Simulation summary

polar orthorhombic hafnium oxide (Pca21, no. 29), pair made of a Mg atom occupying a Hf lattice site and a Mg atom occupying a Hf lattice site (Mg_Hf–Mg_Hf), charge -1, spin 1/2, about C1 symmetry, nucleus: Hf with 7 O at 2.04 to 2.50 Å, 3.25 Å from the atom with the most spin / PBEsol on HSE06 geometries (remark: this charge is never the stable one; the electron may be partly the host's own; the isotropic part lacks core polarization) / A_iso(¹⁷⁷Hf): -1.54 MHz / axial part (A∥ − A_iso)/2 of the ¹⁷⁷Hf hyperfine tensor: 2.28 MHz